First-principles data

Crystal	Space group	Method	Remark	top zone-centre optical mode [1/cm]
Ba3O	Cmme	SevenNet-0 (machine-learned potential)	doubtful: it relaxed to a cell whose proportions differ from the given one's by over 8%; without LO-TO splitting	381
Pt5NiCu4	P4/mmm	PBEsol	without LO-TO splitting	251
Y4Ag3Zn	P4/mmm	PBEsol	without LO-TO splitting	159
Mn5ZnGa2	I4/mmm	MACE-MPA-0 (machine-learned potential)	without LO-TO splitting	241
CoPt2Cu	R-3m	PET-OMat-S (machine-learned potential)	without LO-TO splitting	236
SrCuMnTe3	P21/m	PBEsol	without LO-TO splitting	195
Ta3IrRh2	P4/mmm	PBEsol	without LO-TO splitting	195
Au5Zn4Ge	P4/mmm	r2SCAN	without LO-TO splitting	159
Ti4NbRu5	P4/mmm	MACE-MPA-0 (machine-learned potential)	without LO-TO splitting	337
Ti3Ni2	P4/mmm	PBEsol	without LO-TO splitting	292
VSnS4	P2/c	rVV10	without LO-TO splitting	354
LaYCu2	Fm-3m	PBEsol	without LO-TO splitting	131
Ti3TaW4	Cmm2	EAM (force field)	without LO-TO splitting	275
KGeO6I	P312	MACE-MPA-0 (machine-learned potential)	without LO-TO splitting	656
ReSeTe	F-43m	MACE-MPA-0 (machine-learned potential)	without LO-TO splitting	273
Fr2Se3	Cmc21	PET-MAD-S 1.6 (machine-learned potential)	without LO-TO splitting	245
Cu2Sb2Se5	C2/m	rVV10	without LO-TO splitting	205
MgFeF4	C2/c	PBEsol	without LO-TO splitting	474
ScRuNiZn	F-43m	PBEsol	without LO-TO splitting	239
CaPtAl4	Cmcm	PET-OMAD-S (machine-learned potential)	without LO-TO splitting	376
BaNiGa3	I4mm	SevenNet-l3i5 (machine-learned potential)	without LO-TO splitting	194
TaPd2Cu	I4/mmm	PET-OMAD-S (machine-learned potential)	without LO-TO splitting	209
AuCuSnBi	P3m1	PET-MAD-S 1.6 (machine-learned potential)	without LO-TO splitting	183
Zr6GeSb2	P-62m	PET-OMAD-S (machine-learned potential)	without LO-TO splitting	276